DFT results

r²SCAN, for its lowest face gives V3Ti2C4 [C2/m] a surface energy of 1.81 J/m² and a work function of 4.03 eV.